DFT results

Ca2Ni3Ir in R-3m
functional: DFT (r2SCAN)
local magnetic moment on Ni: 0.12 Bohr magnetons
local magnetic moment on Ir: 0.03 Bohr magnetons

YbPd$_2$Si$_2$ in No. 139
functional: DFT (r2SCAN)
local magnetic moment on Yb: 0.27 Bohr magnetons

Ba3Np2VO9 in Cc
functional: r2SCAN+U
local magnetic moment on V: 1.49 Bohr magnetons

TiNbMn$_2$ in No. 123
functional: DFT (r2SCAN)
local magnetic moment on Ti: -0.42 Bohr magnetons
local magnetic moment on Nb: -0.35 Bohr magnetons
local magnetic moment on Mn: 0.84 Bohr magnetons

La$_2$MnRh$_3$Sb$_4$ in No. 115
functional: DFT (r2SCAN)
local magnetic moment on Mn: 3.97 Bohr magnetons

CoHf$_3$S$_6$ in No. 148
functional: DFT (r2SCAN)
local magnetic moment on Co: 1.83 Bohr magnetons

Co$_{25}$Ni$_4$ in No. 217
functional: DFT (r2SCAN)
local magnetic moment on Ni: 0.71 Bohr magnetons

Ni$_6$PdPt$_{12}$ in No. 148
functional: DFT (r2SCAN)
local magnetic moment on Ni: 1.05 Bohr magnetons
local magnetic moment on Pd: 0.18 Bohr magnetons